Calculated properties

According to r2SCAN+rVV10, antipolar orthorhombic (Pbca) Hf0.5Zr0.5O2 doped with 6.25 cat.% Sr, charge-compensated by oxygen vacancies on 3.12% of the O sites (ε_xx = ε_yy = -2% referred to the polar phase's (001) plane, this phase's own lowest-energy orientation, one SQS realization, Hf15Zr15Sr2O62) has a mean Bader charge of Sr of 1.60 e, a mean Bader charge of Hf of 2.72 e, a mean Bader charge of Zr of 2.68 e and a mean Bader charge of O of -1.36 e.
According to r2SCAN+rVV10, antipolar orthorhombic (Pbca) HfO2 doped with 3.12 cat.% Sr, charge-compensated by oxygen vacancies on 1.56% of the O sites (ε_xx = ε_yy = +2% referred to the polar phase's (001) plane, this phase's own lowest-energy orientation, one SQS realization, Hf31SrO63) has a mean Bader charge of Sr of 1.60 e, a mean Bader charge of Hf of 2.73 e and a mean Bader charge of O of -1.37 e.
According to r2SCAN+rVV10, strontium and tungsten co-doped HfO2, antipolar orthorhombic phase (Pbca), at 3.12% and 3.12% of cation sites, respectively (zero pressure, one Hf30SrWO64 SQS) has a mean Bader charge of Sr of 1.59 e, a mean Bader charge of Hf of 2.73 e, a mean Bader charge of W of 3.14 e and a mean Bader charge of O of -1.35 e.